Formula  Symmetry  Case  Theory  Remark  E_form [eV per atom]
Hf2 N6 Sc1 Zr3  #12  -  DFT (PBEsol)  -  -1.97
Co2 Fe3 Mn1  #65  -  HSE06 hybrid DFT  doubtful: it includes the strain energy of another functional's geometry  -0.15
In4 La5 Sr1  #123  -  r²SCAN+D3(BJ)-ATM+SOC  doubtful: it includes the strain energy of another functional's geometry  -0.47
N7 Sc6 Y1  #71  -  r²SCAN+D3(BJ)+SOC  -  -2.21
Al1 Si2 Zr2  #71  -  r²SCAN+SOC  doubtful: it includes the strain energy of another functional's geometry  -0.80
Sc1 Si1 Te3  #162  two-dimensional crystal, 1 layer  r²SCAN+rVV10  doubtful: it includes the strain energy of another functional's geometry  -0.74
Al1 Hf2 Mg1 Ni4  #164  -  rMS-RPBEl  doubtful: it includes the strain energy of another functional's geometry  -0.47
Ga1 Hf2 Si1 Zr2  #5  -  r²SCAN+SOC  -  -0.65